Calculations on a (11-20) film of ordered Hf0.75Ti0.25P (about 7 Å thick, with As for the outermost P) with HSEsol yield a vacuum work function of 4.16 eV.

With HSE06 hybrid DFT, we obtain for a sheet of GeSbTe3 [R3m, #160] (3 layers) (remark: doubtful) a vacuum work function of 5.01 eV.

With WC, we obtain for the (100) surface of Ni7GaP2 [I4/mmm] (5.4 Å film) a vacuum work function of 4.42 eV.

Calculations on a (001) film of TiRh (about 8 Å thick, with Au for the outermost Rh) with r2SCAN meta-GGA (remark: doubtful) yield a vacuum work function of 4.45 eV.

Calculations on the (11-20) surface of Sc2N [R-3m, #166] (4.8 Å film) with GGA-PBEsol yield a vacuum work function of 3.03 eV.

With HSE06 hybrid DFT, we obtain for the (010) surface of Ir2Rh3 [P2_1/m, #11] (5.7 Å film) a vacuum work function of 5.11 eV.

With GGA-PBEsol, we obtain for the (11-20) surface of 3R-CaGe2 (9.9 Å film) a vacuum work function of 3.69 eV.

Calculations on a (100) film of Ba2In3Bi2 (about 12 Å thick (on the ordered crystal's own axes), with As for the outermost Bi) with DFT-LDA yield a vacuum work function of 3.45 eV.

With r2SCAN+rVV10, we obtain for the (110) surface of MnNiSn [F-43m] (8.2 Å film) a vacuum work function of 4.39 eV.

Calculations on the (001) surface of VB [Pnma, #62] (4.3 Å film) with HSE06 hybrid DFT yield a vacuum work function of 4.24 eV.

Calculations on the (001) surface of YPo [Fm-3m] (15.6 Å film) with HSE06 hybrid DFT yield a vacuum work function of 3.26 eV.

Calculations on a (100) film of ZrMnPt2 (about 8 Å thick, with Ti for the outermost Mn) with HSE06 hybrid DFT (remark: doubtful) yield a vacuum work function of 4.06 eV.

Calculations on the (100) surface of SrPtAl2Si [I4mm] (6.3 Å film) with r2SCAN meta-GGA yield a vacuum work function of 3.91 eV.

Calculations on the (11-20) surface of BaSrPdAl [R3m, #160] (11.0 Å film) with r2SCAN+D3(BJ) yield a vacuum work function of 2.68 eV.

Calculations on the (110) surface of RhAu4 [I4/m, #87] (13.5 Å film) with HSE06 hybrid DFT yield a vacuum work function of 5.15 eV.

With r2SCAN+SOC, we obtain for the (100) surface of BaZn2Al5 [Immm, #71] (10.6 Å film) a vacuum work function of 3.64 eV.

With r2SCAN meta-GGA, we obtain for the (101) surface of Fe2Ir3Zn [P4/mmm, #123] (10.4 Å film) (remark: doubtful) a vacuum work function of 4.51 eV.

With r2SCAN+D3(BJ), we obtain for a sheet of TaPtSe2Te2 [Pm, #6] (2 layers) (remark: doubtful) a vacuum work function of 4.53 eV.

With r2SCAN meta-GGA, we obtain for the (11-20) surface of Au4In2Sb [R-3m, #166] (7.2 Å film) a vacuum work function of 4.37 eV.

Calculations on the (111) surface of Ti6In2N [Fm-3m, #225] (4.8 Å film) with r2SCAN+SOC yield a vacuum work function of 4.61 eV.

With v2-sregTM, we obtain for the (010) surface of FeRhS4 [P21/c] (11.0 Å film) a vacuum work function of 4.83 eV.

With HSE06 hybrid DFT, we obtain for the (110) surface of La2AuCu [Pmn2_1, #31] (7.9 Å film) a vacuum work function of 2.90 eV.

Calculations on the (100) surface of Ti5Au2Al [I4/mmm] (10.0 Å film) with r2SCAN+SOC yield a vacuum work function of 4.07 eV.

Calculations on the (100) surface of Zr2ZnAl [I4/mmm, #139] (10.7 Å film) with r2SCAN meta-GGA yield a vacuum work function of 3.84 eV.

With r2SCAN meta-GGA, we obtain for the (001) surface of TaVB3 [Cmcm, #63] (6.1 Å film) a vacuum work function of 4.69 eV.

Calculations on the (11-20) surface of Zr4CSb2As [P-3m1] (5.4 Å film) with HSE06 hybrid DFT yield a vacuum work function of 3.98 eV.

Calculations on a (010) film of ScPdAu4 (about 9 Å thick (on the ordered crystal's own axes), with Zn for the outermost Au) with r2SCAN meta-GGA yield a vacuum work function of 4.33 eV.

Calculations on the (10-10) surface of TaWGe [P-62m, #189] (12.2 Å film) with GGA-PBEsol yield a vacuum work function of 4.65 eV.

With EV93, we obtain for the (100) surface of NpCu2Ge2 [I4/mmm, #139] (8.0 Å film) a vacuum work function of 3.53 eV.

With r2SCAN meta-GGA, we obtain for the (11-20) surface of BaZrPd2Sb2 [P-3m1, #164] (6.8 Å film) a vacuum work function of 3.60 eV.

With BEEF-vdW, we obtain for the (110) surface of WGeAs [C2/m] (12.1 Å film) a vacuum work function of 5.05 eV.

Calculations on the (010) surface of ZrIr6Al5 [Cmmm, #65] (12.5 Å film) with r2SCAN meta-GGA yield a vacuum work function of 5.07 eV.